Calculated properties

Q: What does r2SCAN give for Co9Lu2Dy in R-3m (remark: 4f moments left out)?
A: The E_AFM − E_FM at the same geometry is 70.8 meV per magnetic atom, the change in the magnetic energy difference (antiparallel minus parallel) per 1% volume increase is -0.11 meV per magnetic atom, the ratio of local moment magnitudes in the ferromagnetic state to those in the antiferromagnetic state is 1.06 and the relative volume excess of the ferromagnetic state over the antiparallel spin state is -0.07 %.

Task: estimate the r2SCAN result for L12 Ni3Mn in Pm-3m.
Answer: E_AFM − E_FM at the same geometry 117.2 meV per magnetic atom, change in the magnetic energy difference (antiparallel minus parallel) per 1% volume increase 0.43 meV per magnetic atom, relative volume excess of the ferromagnetic state over the antiparallel spin state 0.33 % and ratio of local moment magnitudes in the ferromagnetic state to those in the antiferromagnetic state 1.42